Calculated properties

compound & symmetry & case & functional & remark & result \\
\hline
germanium & Fd$\bar{3}$m & substitutional Al on the Ge site at a perfect screw dislocation, Burgers vector 1/2⟨110⟩, line along ⟨110⟩, core structure: glide set, reconstructed with a double period, one defect per 16.1 Å of line & HSE06 on r²SCAN geometries & the same calculation in r2SCAN missed its lab check in Si; an electronic state is unsure & defect–dislocation binding energy for q = -1, positive for attraction 0.22 eV \\
elemental silicon & Fd$\bar{3}$m & Ca interstitial at the 30° Shockley partial dislocation, Burgers vector 1/6⟨112⟩, line along ⟨110⟩, glide plane (111), core structure: glide set, with its core atoms paired along the line, one defect per 15.4 Å of line & r²SCAN & this method missed its lab check & E$_{b}$ to the dislocation (E$_{b}$ > 0 attractive), E$_{F}$ − E$_{VBM}$ = 0.14 eV 2.57 eV; E$_{b}$ to the dislocation (E$_{b}$ > 0 attractive), E$_{F}$ − E$_{VBM}$ = 0.73 eV 2.41 eV \\
carborundum & F$\bar{4}$3m & Ti_Si at the C core of the 90° Shockley partial dislocation, Burgers vector 1/6⟨112⟩, line along ⟨110⟩, glide plane (111), core structure: glide set, with the double-period reconstruction, one defect per 12.3 Å of line & r²SCAN & this method missed its lab check in Si & E$_{b}$ to the dislocation (E$_{b}$ > 0 attractive), E$_{F}$ − E$_{VBM}$ = 0.52 eV 0.83 eV; E$_{b}$ to the dislocation (E$_{b}$ > 0 attractive), E$_{F}$ − E$_{VBM}$ = 1.72 eV 0.84 eV \\
gallium(III) arsenide & F$\bar{4}$3m & Mn-on-Ga substitution at the As-core perfect 60° dislocation, Burgers vector 1/2⟨110⟩, line along ⟨110⟩, glide plane (111), core structure: glide set, with a 5/7 ring and a single period, one defect per 16.0 Å of line & r²SCAN & this method missed its lab check in Si & defect–dislocation binding energy for q = 0, positive for attraction 0.76 eV \\
indium(III) phosphide & F$\bar{4}$3m & interstitial Cu at the core of the 90° Shockley partial dislocation with P core atoms, Burgers vector 1/6⟨112⟩, line along ⟨110⟩, glide plane (111), core structure: glide set, with the double-period reconstruction, one defect per 16.7 Å of line & HSE06 on r²SCAN geometries & the same calculation in r2SCAN missed its lab check in Si; includes the potential of a charged line, which depends on the cell & E$_{b}$ to the dislocation (E$_{b}$ > 0 attractive), E$_{F}$ − E$_{VBM}$ = 0.55 eV 0.06 eV; E$_{b}$ to the dislocation (E$_{b}$ > 0 attractive), E$_{F}$ − E$_{VBM}$ = 1.35 eV 1.80 eV \\